Crystal	Space group	System	Method	Remark	Result
Si(111) with one H bonded to every outermost Si atom	-	etch step (*Si)GeCl3 + Cl2(g) → *SiCl + GeCl4(g) (Cl2 breaking the last Ge-Si back bond), A = 1.15 nm² per surface cell	r2SCAN+rVV10	-	d_Si-Cl (new bond, product) 2.09 Å
the gas-phase ligand exchange SnCl2 + AlH3 → SnHCl + AlH2Cl	-	-	r2SCAN-D4//ωB97X-D3(BJ)	not checked against measurements	ΔH of reaction at 298 K -12.8 kJ mol⁻¹
amorphous In-Ga-Zn oxide (In:Ga:Zn = 3:1:2)	-	O atom (bonded to 3 In and 1 Zn; 2.83 Å from the defect) at an O vacancy holding one H (charge +1; as H on metal; the missing O was bonded to 3 In; nearest metals In at 2.0 Å, In at 2.3 Å, In at 2.5 Å, Zn at 3.6 Å and In at 3.7 Å)	DFT-r2SCAN	not checked against measurements; a learned potential made the glass; without the cell's charged background, about 0.2 eV higher per unit of positive charge; with the core hole its sign may differ	initial-state O 1s core-level binding energy shift relative to the O average in the defect-free film 0.22 eV; initial-state O 1s core-level shift (CLS) from the same atom's binding energy in the pristine structure 0.30 eV
Ni2 Si1	Pnma	Si-site B	DFT-PBEsol	not checked against measurements	formation energy above that of the most favorable B site, at the Ni-rich extreme where the formation energy of a native defect falls to zero 0.00 eV; formation energy above that of the most favorable B site, at the Si-rich extreme where the formation energy of a native defect falls to zero 0.31 eV; ΔEf relative to the most stable B site (midpoint chemical potentials) 0.00 eV
Al cluster of 6 atoms on the hydroxylated α-Al2O3(0001) surface, with 15.3 bridging OH per nm²	-	unreacted on the surface	r2SCAN+rVV10	this method missed its lab check; rests on an intact structure that is metastable against reacting with the surface; the flat form isn't level	energy of the heaped or upright form less the flat-lying form -1.58 eV
the aqueous cleavage of the Si-O bond of SiF3-OSi(NH2)3 (a cluster model of silicon oxynitride) by water (helped by H3PO4)	-	3 further explicit waters, etchant at 1 mol/L, associative path	r2SCAN-D4/SMD//B3LYP-D4	this method missed its lab check; no saddle was found, so a constrained structure stands in for it	free energy of the Si–O bond-forming transition state TS1 relative to the isolated reactants at 25 °C 0.3 kJ mol⁻¹
Ru(0001) with adsorbed C2H6	-	-	r2SCAN+rVV10//rev-vdW-DF2	the same calculation in rev-vdW-DF2 missed its lab check	binding energy to the surface (negative if bound) -0.38 eV; ΔE_form (ref. CH4(g) and H2(g)) 0.43 eV
B at the Ir(111)/3C-SiC(111) coincidence interface with Si-terminated SiC	-	A = 0.77 nm² per solute, coincidence lattice of 4:3 surface meshes, azimuthal rotation 30°, SiC strained by 1.9% and 1.9%	DFT-r2SCAN	not checked against measurements; an idealized interface, with no sites tried inside the SiC; the conductor would break within itself first	E_seg^FS, interstitial solute from bulk Ir to the Ir fracture surface (negative = bound) -1.39 eV
Cu	Fm-3m	Mo-S complex formed by replacing two Cu atoms with one Mo and one S, 108-site supercell, 3.92 Å apart, on lattice sites 3.57 Å apart, sharing no host neighbours	DFT-r2SCAN	-	relaxation volume change ΔV_rel on pairing 1.0 Å^3; largest shift in position of any host atom 0.07 Å; partial charge on molybdenum from Bader analysis 0.53 e; nearest Mo–Cu separation 2.55 Å; displacement of Mo from the ideal lattice site 0.06 Å; partial charge on sulfur from Bader analysis -0.72 e
gas-phase dissociative electron attachment e⁻ + ZnMe(iBu) → ZnMe⁻ + iBu	-	-	PBE0-D3(BJ)//ωB97X-D3(BJ)	not checked against measurements	reaction threshold energy from thermochemistry at 0 K 2.10 eV
wurtzite GaN co-doped with Be (16.7% of cation sites) and Si (16.7% of cation sites)	-	fully relaxed, single Ga32Be8Si8N48 SQS, single domain	r2SCAN+rVV10	this method missed its lab check	piezoelectric modulus d33 2.0 pm/V; piezoelectric modulus d31 -0.9 pm/V; piezoelectric modulus d15 -1.7 pm/V; d33,f with in-plane substrate clamping, along c 1.54 pm/V
amorphous indium gallium zinc oxide with an atomic ratio of In:Ga:Zn = 1:4:1	-	O atom (bonded to 1 In and 2 Ga; 2.47 Å from the defect) at an O vacancy holding two H (charge 0; as two H on metals; the missing O was bonded to 3 Ga; nearest metals Ga at 1.8 Å, Ga at 2.0 Å, Ga at 2.4 Å, Ga at 2.8 Å and Zn at 3.2 Å)	HSE06 on r2SCAN geometries	such values missed their lab check; a learned potential made the glass	oxygen-17 quadrupolar coupling C_Q 6.42 MHz
monoclinic ZrO2	P2_1/c	Zr-site Fe, charge +1, spin 5/2, about C1 symmetry, nucleus: O with 1 Fe at 1.87 Å and 2 Zr at 2.11 Å, 1.87 Å from the atom with the most spin	DFT-HSE06	-	p-projected spin magnetization within the atom's PAW sphere -0.018 electrons
wurtzite AlN	P6_3mc	defect pair of H in an interstitial position and a N self-interstitial, charge -1, spin 1/2, about Cs symmetry, nucleus: N with 4 Al at 1.76 to 1.94 Å and 1 N at 2.00 Å, part of the defect and with the most spin	DFT-HSE06	this charge is never the stable one	p-projected spin magnetization within the atom's PAW sphere 0.434 electrons
α-cristobalite SiO2(101) with 4.9 Si-H per nm²	-	etch step (*O)3SiH + HF(g) → (*O)3SiF + H2(g) (HF replacing H), 1.63 nm² cell	HSE06-D3(BJ)//r2SCAN+rVV10 with a ωB97M-V cluster correction	not checked against measurements	energy change on adsorption of the intact reactant (negative if bound) -0.25 eV; E_rxn (non-interacting products minus non-interacting reactants) -1.41 eV; ΔE_rxn from isolated reactants to adsorbed products (before desorption) -1.49 eV; desorption energy of the gas-phase product 0.07 eV
Sm-substituted Pbca Hf0.5Zr0.5O2 (antipolar orthorhombic), Sm/(all cations) = 6.25%, compensating O vacancy site fraction = 1.56%	-	σ = 0, single SQS configuration, Hf15Zr15Sm2O63	r2SCAN+rVV10	not checked against measurements	energy referenced to the polar Pca21 structure -11.7 meV per formula unit
a vacancy of S beside a vacancy of S across the layer in free-standing monolayer 2H-WS2	-	-	DFT-HSE06	such values missed their lab check	charge-state transition level (0/-) referenced to the VBM 1.91 eV; charge-state transition level (0/-) under the CBM 0.45 eV; ε(0/-1) − E_vac -4.20 eV
free-standing monolayer 1H-MoS2 with one Nb_Mo substitutional defect and one adsorbed Ga atom	-	TS for passing through the sheet	r2SCAN+rVV10	-	distortion energy of the sheet 6.36 eV
Ge	Fd-3m	hydrogen interstitial at the 90° Shockley partial, Burgers vector 1/6⟨112⟩, line along ⟨110⟩, glide plane (111), core structure: glide set, with the double-period reconstruction, one defect per 16.1 Å of line	DFT-r2SCAN	not checked against measurements	+1/-1 charge-state transition energy at the dislocation core, referenced to the bulk valence band edge 0.15 eV; (+1/-1) transition level above the bulk valence band maximum for the defect in bulk material 0.29 eV
InGaZnO4	P2/m	Se on O's site, with its cations ordered, on the O site with 1 Ga + 3 In neighbours at a mean 2.15 Å, net spin 0 μB at charge +6 and 1 μB at charge +5, in a metastable form at charge +6	DFT-HSE06	it has rearranged away from the named sites; the same atoms are lower as another defect; a lower electronic state was found; one charge is never the lowest (negative U); an unsure charge correction; from an extrapolated curve; such values missed their lab check	Franck–Condon shift dFC in charge state +5, from the geometry of charge state +6 2.29 eV
Mo((CH3)3CN)2Cl2 adsorbed on Mo(110)	-	-	detailed balance with unit sticking on RPBE//rev-vdW-DF2	the same calculation in rev-vdW-DF2 missed its lab check on binding energies; some starts fell apart, so it may be short-lived	lg(k_des/s⁻¹) at T = 200 °C -4.7; lg(k_des/s⁻¹) at T = 300 °C -0.4; lg(k_des/s⁻¹) at T = 400 °C 2.6
amorphous indium gallium zinc oxide with an atomic ratio of In:Ga:Zn = 1:3:6	-	Zn atom (with a share of the trapped electrons; neighbours O at 1.93 and 1.98 Å; nearest metal Zn at 2.47 Å; 1.63 Å from the defect) at an O vacancy holding one H (charge -1; as H on metal; the missing O was bonded to 1 Ga and 3 Zn; nearest metals Zn at 1.4 Å, Zn at 1.4 Å, Zn at 1.6 Å, Zn at 3.4 Å and Zn at 3.4 Å)	DFT-r2SCAN	a learned potential made the glass; metals trap two of the electrons, and in HSE06 such forms are almost never as stable as charge +1	defect-induced increase in the s-electron population of the atom's sphere 0.10
amorphous indium gallium zinc oxide with an atomic ratio of In:Ga:Zn = 2:1:3	-	Zn atom (bonded to 3 O at 1.87 to 1.93 Å), pristine structure from quench run 1	DFT-r2SCAN	such values missed their lab check; a learned potential made the glass	C_Q(⁶⁷Zn) 53.8 MHz; electric field gradient asymmetry parameter 0.30
amorphous indium gallium zinc oxide with an atomic ratio of In:Ga:Zn = 1:1:4	-	O atom (bonded to 3 In and 1 Zn at 2.15 to 2.32 Å), pristine structure from quench run 4	HSE06 on r2SCAN geometries	such values missed their lab check; a learned potential made the glass	oxygen-17 quadrupolar coupling C_Q 2.60 MHz